When Co3NiPt3Sn (Amm2) is calculated with SevenNet-l3i5 (machine-learned potential), the volume is 14.1 Å³ per atom.
We ran r²SCAN on IrCo3Ni (Imm2) (-1% biaxial strain in the (010) plane) and found that its volume is 11.5 Å³ per atom.
When AgC5N6H3 (P21/c) (uniaxial [001] strain of +2.4%) is calculated with r²SCAN (remark: without LO-TO splitting), the highest zone-center phonon is 3189 cm⁻¹.
When Hf4C2AsS (P-6m2) (-0.5% uniaxial strain along [0001]) is calculated with r²SCAN, the density of states within about 0.2 eV of the Fermi level is 0.330 states/eV per atom, the energy relative to the unstrained cell is 0.289 meV/atom and the uniaxial stress, positive in tension is -1.401 GPa.
We ran HSE06 on CoCr3 (Pm-3n) (uniaxial [001] strain of -0.8%) and found that its computed band gap is 0.00 eV.
We ran MACE-MPA-0 (machine-learned potential) on GeIr2SiSr (I4mm) and found that its shear modulus (Hill average) is 59.73 GPa, its Young's modulus (Hill average) is 145.2 GPa, its elastic constant C11 is 212.4 GPa, its elastic constant C12 is 70.22 GPa, its elastic constant C13 is 47.48 GPa and its elastic constant C33 is 89.53 GPa.
When AsHg2Na2P (P-4m2) is calculated with r²SCAN, the volume is 22.7 Å³ per atom.
When HfIn4Rh6Ti (Amm2) (-1% (001) biaxial strain) is calculated with r²SCAN, the longest distance from Rh to its first shell of neighbours is 3.386 Å and the strain normal to the (001) plane is 1.114 %.
When Ag2LaSSbTe3 (Pm) is calculated with r²SCAN+D3(BJ)+SOC, the volume is 28.0 Å³ per atom.
We ran SevenNet-0 (machine-learned potential) on Br6GaTi (R-3) (remark: without LO-TO splitting) and found that its highest zone-center phonon is 199 cm⁻¹.
We ran optPBE-vdW on Ru2NiAl (P4/mmm) and found that its density of states within about 0.2 eV of the Fermi level is 0.923 states/eV per atom, its mean Fermi velocity is 3.509 10⁵ m/s, its shear modulus (Hill average) is 107.1 GPa, its Young's modulus (Hill average) is 276.3 GPa, its elastic constant C11 is 401.8 GPa and its elastic constant C12 is 76.63 GPa.
When CoGaGe (P4/nmm) (+1.2% biaxial strain in the (001) plane) is calculated with MACE-MPA-0 (machine-learned potential), the energy relative to the unstrained cell is 2.559 meV/atom and the mean in-plane stress, positive in tension is 2.322 GPa.
When Ge4Ir8Li3Zn (I4/mmm) is calculated with optB88-vdW, the density of states within about 0.4 eV of the Fermi level is 0.244 states/eV per atom.
We ran rMS-RPBEl on Al3Pt2 (P-3m1) (uniaxial [0001] strain of -1.2%) and found that its volume is 16.0 Å³ per atom.
We ran r²SCAN+D3(BJ) on NbS5TeW2 (Cm) (-0.5% (010) biaxial strain) and found that its density of states within about 0.2 eV of the Fermi level is 0.331 states/eV per atom, its energy relative to the unstrained cell is 0.493 meV/atom and its mean in-plane stress, positive in tension is -0.652 GPa.
When C2NOZr4 (P-1) is calculated with r²SCAN, the volume is 12.6 Å³ per atom.